Simulation summary

| Crystal | Case | Method | Remark | Energy change on forming from 4 perovskite CaHfO3 + 1 rock-salt CaO [meV per formula unit] |
|---|---|---|---|---|
| layered Ruddlesden-Popper perovskite Ca5Hf4O13 | stress-free | r2SCAN+rVV10 | not checked against measurements | 298.5 |